* trigonal BaCa2Bi2 in P-3m1, no. 164: WC (remark: doubtful: it includes the strain energy of another functional's geometry) mixing enthalpy with respect to P-3m1 Ba3Bi2 and P-3m1 Ca3Bi2 -42.28 meV per atom